Calculated properties

Formula	Space group	Case	Functional	Remark	Result
transition state of the gas-phase abstraction Co(EtCp)2 + OH → Co(cyclo[C(CHCH3)CHCHCHCH])(EtCp) + H2O	-	triplet path	ωB97X-D3(BJ)	-	d(C–H) of the breaking bond 1.34 Å; Mayer bond order of the breaking C–H bond 0.52; distance between the O and H atoms of the bond being made 1.27 Å; Mayer bond order of the forming O-H bond 0.38
clean 2×1-reconstructed Si(001) surface	-	band of the scissor of SiH2 bonded to Cl and Ge (one mode per cell) at the reacting site after the step SiH3Cl(g) → SiH2Cl* + H* (at the two atoms of one dimer (bare Si and bare Ge)), 2.4 nm² cell	rev-vdW-DF2	not checked against measurements; the product may have lower forms	integrated IR absorption intensity per cell, polarised along the surface normal 27 km/mol
the gas-phase reaction Ru(C2H5)Cp(CO)2 + Si(CH3)(OSiH3)3 → Ru(CH3)Cp(CO)2 + Si(OSiH3)3(CH2CH3)	-	second reactant: a molecular model of a methyl; surface modeled: a low-k organosilicate	ωB97X-D3(BJ)	-	ΔS_r(T = 298 K, P = 1 bar) 11.2 J/(mol K); zero-point energy difference (products minus reactants) -0.3 kJ/mol
amorphous mixed oxide of indium, gallium and zinc in the atomic proportions 2:1:1	-	O atom (neighbours Zn at 2.09 Å (which has 4 O), In at 2.11 Å (5 O), Zn at 2.27 Å (5 O), In at 2.28 Å (6 O)), defect-free, quenched sample 5, 1 eV broadening, energy scale calibrated to ZnO's measured peak	LAK with a full core hole on r2SCAN geometries	such values missed their lab check; a learned potential made the glass	photon energy at which the O K-edge absorption cross section first reaches 0.25 Mb 530.77 eV; O K-edge XAS centroid (528–548 eV) 537.95 eV; energy position of peak 1 of 3 in the O K-edge X-ray absorption near-edge structure 534.2 eV; energy of the 2nd of 3 maxima in the oxygen K-edge X-ray absorption spectrum 537.5 eV; oxygen K-edge NEXAFS peak position (3rd peak out of 3) 544.6 eV
tetragonal Al3Nb	#139	interstitial H next to a vacancy on the Nb sublattice (H_i–V_Nb), D022 structure	RPBE + defect scattering theory	not checked against measurements; only the initial slope, as a whole at.% may add far less; may not be converged with the cell's size	average residual resistivity per at.% over crystal directions, dilute limit 74.4 μΩ cm per at.%
a Si vacancy near the interface of Hf0.5Zr0.5O2/SiO2 on Si(001)	-	7.2 Å into the Si from interface 1, the upper (001) face of Si against SiO2, at a site bonded to 4 Si	hybrid DFT (HSE06)	one site in one model; a nearby site is lower; a lower state of another sort isn't counted; the defect moves or rebonds away from this site; this method missed its lab check	0/-1 CTL with respect to the VBM of Si 0.52 eV; energy from the 0/-1 defect level up to the conduction band minimum of silicon 0.61 eV; E(0/-1) − E_V, with E_V of amorphous SiO2 4.50 eV; E_C − E_t (0/-1, a-SiO2) 2.97 eV; E(0/-1) − E_V, with E_V of amorphous Hf0.5Zr0.5O2 3.64 eV; E_C − E_t (0/-1, a-Hf0.5Zr0.5O2) 1.67 eV
α-cristobalite SiO2(101) with 4.9 Cl per nm²	-	etch step (*O)3SiCl + HCl(g) → (*O)2SiCl2 + *OH (HCl breaking the Si-O back bond), 1.63 nm² cell	r2SCAN+rVV10	-	slab HOMO energy vs. vacuum before the reaction step -8.57 eV; slab conduction band minimum (CBM) including surface states, relative to vacuum, before reaction -1.77 eV; change Δp in the outward component of the cell's electric dipole moment from the starting surface to the activated complex -0.16 e Å
gaseous GeEtCl2	-	name: dichloro(ethyl)germanium	G0W0@ωB97X-D3(BJ)//ωB97X-D3(BJ)	not checked against measurements	vertical ionization energy from occupied level 1 (counted from the HOMO, degenerate levels as one) 8.9 eV; vertical ionization energy from occupied level 2 (counted from the HOMO, degenerate levels as one) 11.1 eV; vertical ionization energy from occupied level 3 (counted from the HOMO, degenerate levels as one) 11.5 eV; vertical ionization energy from occupied level 4 (counted from the HOMO, degenerate levels as one) 11.8 eV; vertical ionization energy from occupied level 5 (counted from the HOMO, degenerate levels as one) 12.1 eV; vertical ionization energy from occupied level 6 (counted from the HOMO, degenerate levels as one) 12.5 eV
interstitial O close to the a-Al2O3/(-201)-oriented β-Ga2O3 interface	-	4.2 Å into the β-Ga2O3 from interface 1, bonded to 2 O at charge +2, bonded to 3 Ga at charge -2	TASK	one site in one model; not converged with the cell's size; the same calculation in HSE06 missed its lab check	disproportionation energy U_eff for 2 D^q → D^(q+1) + D^(q−1), q = -1 -0.41 eV
interstitial Ru inside the layer in free-standing monolayer 2H-MoS2	-	-	rev-vdW-DF2	the same atoms are lower as another defect; not checked against measurements	formation energy of the neutral defect relative to hcp Ru 5.00 eV
zinc-blende ZnS	F-43m	As migration by the interstitial mechanism, path: the lowest for long-range travel, charge -1	hybrid DFT (HSE06)	a rival form or path lies close; not checked against measurements	migration volume (positive if pressure raises the barrier) -4.0 Å3; rate of change of the diffusion barrier with equibiaxial tensile strain in the (001) plane, lowest value over orientations -37 meV/%; dE_m/dε for in-plane biaxial strain, (001) plane (ε > 0 in tension, max. over orientations) 119 meV/%; lower limit over orientations of the slope of hopping barrier versus tensile strain, uniaxial loading along [110] -19 meV/%; largest (most positive) strain coefficient of the migration energy among orientations, under uniaxial tension along [110] 87 meV/%
HNMe2 adsorbed on 4H-SiC(000-1), with one H on each top C atom	-	coverage 1.02 per nm², intact	RPBE-D3//r2SCAN+rVV10	not checked against measurements	adsorption energy, negative when adsorption is favourable -0.36 eV